Calculated properties

ZrMo3S5Te3 in P3m1, Se substituting for S (site 4 of 5), 1 in 20 by HSE06+D3(BJ) -> substitutional energy 0.67 eV
cubic Au₁₂Ge in #204, Cu(Au), 1 in 24 by HSE -> substitutional energy -0.12 eV
triclinic C₃MoTi₂W in #1, Sc(Ti) (site 2 of 2), 1 in 8 by PET-OMat-S (machine-learned potential) -> substitutional energy 0.49 eV
trigonal Cd₃HgS₆Zn₂ in #156, Te(S) (site 5 of 6), 1 in 18 by r²SCAN -> substitutional energy 0.48 eV
monoclinic AlAs₃In₅Sb₃ in #6, Zn(In) (site 4 of 5), 1 in 10 by HSE -> substitutional energy 0.66 eV
monoclinic BS₄SrY in #11, Be(B), 1 in 4 by GGA-PBEsol -> substitutional energy -0.24 eV
orthorhombic Mo₃ReS₆Se₂ in #44, vanadium substituting for Mo (next to 6 S), 1 in 6 by rVV10 -> substitutional energy -1.31 eV
tetragonal FeNi₉Pt₂ in #123, Ag(Pt), 1 in 8 by r2SCAN+rVV10 (remark: doubtful: it includes the strain energy of another functional's geometry) -> substitutional energy 1.19 eV